First-principles data

When V6BC3 (P2_1/m) is calculated with r2SCAN, the ρλ figure of merit along the worst transport axis is 21.5 ×10⁻¹⁶ Ω m².